ordered Cd0.25Zn0.75Te in Pm
functional: HSEsol
magnetic moment per atom: 0.00 μ_B/atom

LiTcO3 in R3c
functional: PBEsol
magnetic moment per atom: 0.00 μ_B/atom

Er1 Pb1 Rh1 in P-62m
functional: PBE
density: 12.13 g cm⁻³
decomposition energy (negative if stable): -27 meV atom⁻¹
density of states at the Fermi level: 0.66 per eV per atom

K2FeO4 (potassium ferrate) in Pnma
functional: r2SCAN+U
density: 2.89 g cm⁻³
decomposition energy (negative if stable): 73 meV atom⁻¹
experimental value: density 2.829 g/cm³